Simulation summary

LDA+U run on Fe₂Se₃O₉ in P6₃/m, uniaxial strain ε = +1.5% along [0001] (remark: not the ground state) finished: net moment = 0.71 μB per atom
LDA (VWN) run on Mn3Si in Fm-3m finished: net moment = 0.30 μB per atom
PBE+U run on NiTlLa₄O₈ in Cmmm finished: net moment = 0.09 μB per atom
PBEsol run on cobalt monoaluminide (CoAl) in R3̄m, spins antiparallel between neighbouring (112̄0) planes finished: net moment = 0.00 μB per atom
PBE run on CuRh in Pmma, uniaxial strain ε = -2.4% along [010] finished: net moment = 0.34 μB per atom
HSE06 run on MnCd₂SeTe₂ in Imm2, -1% (001) biaxial strain finished: net moment = 0.83 μB per atom
PBEsol run on CrHf₂N₃ in C2/c finished: net moment = 0.33 μB per atom
PBE+U run on wolframite-type manganese(II) molybdate finished: net moment = 0.00 μB per atom
PBEsol run on Ni₄Co₂FeMn in Pmm2, uniaxial strain ε = -2% along [100] finished: net moment = 1.39 μB per atom
PBE run on GeFeH₂ in Cmmm finished: net moment = 0.00 μB per atom
LDA run on Mn₄Na₄PAs₃ in P4mm, (100) biaxial strain, ε∥ = +1.6%, ε⊥ = 0 finished: net moment = 0.00 μB per atom
r2SCAN run on Ni₄FeS₈ in R3̄m finished: net moment = 0.44 μB per atom
LDA run on AlCuRuCo in I4̄m2, lattice parameters set to CoNiCuAl values finished: net moment = 0.21 μB per atom
PBEsol run on CrFe2Al in Fm-3m finished: net moment = 0.24 μB per atom [experimental value: saturation moment per atom = 0.417 μB (L21, 4.2 K)]
PBEsol run on chromium(III) phosphide (CrP) in P6₃/mmc, lattice parameters set to CrAs values finished: net moment = 1.15 μB per atom
SCAN run on Co₆MoW in P6̄m2 finished: net moment = 0.42 μB per atom
PBE+U run on Mn₅BaO₇ in P6₃mc finished: net moment = 1.77 μB per atom
mBJ run on MnSbSe2I in C2/m, spins ferromagnetic finished: net moment = 1.00 μB per atom
HSEsol run on manganese monotelluride (MnTe) in P6₃/mmc, uniaxial strain ε = -2% along [112̄0] (remark: not the ground state) finished: net moment = 2.31 μB per atom
WC run on CoMnNa₂As₂ in P4̄m2, +0.8% (110) biaxial strain (remark: doubtful) finished: net moment = 0.28 μB per atom
PBE run on CoNi2GeAl2 in P4mm, -1.2% uniaxial strain along [110] finished: net moment = 0.10 μB per atom
PBE run on titanium(III) nitride (TiN), lattice parameters set to ScN values finished: net moment = 0.00 μB per atom
r2SCAN run on Ni₂CoRu in F4̄3m, lattice parameters set to MnCoNi₂ values finished: net moment = 1.23 μB per atom
AM05 run on V₂TiHfO₈ in P2 finished: net moment = 0.17 μB per atom